Calculated properties

At the PBEsol level, the neutral tantalum vacancy (VTa) in TaNbW2 intermetallic (Fm-3m, No. 225) (calculated in a cell of 32 atoms) shows a density of electronic states g(E) within roughly 0.4 eV on either side of the Fermi level of 0.730 states/eV per atom. According to PBEsol, a zinc atom occupying a cobalt lattice site (ZnCo) in Mn6FeCo intermetallic (P4/mmm, No. 123) (1-in-4 replacement) (remark: doubtful) has a density of electronic states g(E) within roughly 0.4 eV on either side of the Fermi level of 1.134 states/eV per atom, a spin polarization near the Fermi level of 8.61 %, a net spin magnetisation per cell of 3.457 Bohr magnetons and a largest single-site spin moment (m_max) of 1.725 Bohr magnetons. At the r2SCAN level, a ruthenium atom occupying a tungsten lattice site (RuW) (next to 8 W) in FeW3 intermetallic (Fm-3m, No. 225) (1-in-24 replacement) shows a density of electronic states g(E) within roughly 0.4 eV on either side of the Fermi level of 0.698 states/eV per atom, a spin polarization near the Fermi level of 25.74 %, a net spin magnetisation per cell of 17.17 Bohr magnetons and a largest single-site spin moment (m_max) of 2.459 Bohr magnetons. At the r2SCAN+D4 level, SrMgAg intermetallic (Pnma, No. 62) shows a density of electronic states g(E) within roughly 0.4 eV on either side of the Fermi level of 0.548 states/eV per atom.